As5RuSi2Sn (P-1, No. 2)
functional: r2SCAN+rVV10
magnetic moment: 0.00 μ_B/atom

Ir9MnMo2 (R-3m, No. 166), double counting: fixed, bands: r2scan, kelvin: 600
functional: r2SCAN+DMFT at 600 K with a fixed double counting
DMFT magnetic-ion character of the band-edge states (lesser of the two edge values, 0 if there is no gap or a broad band defines it): 0.00 %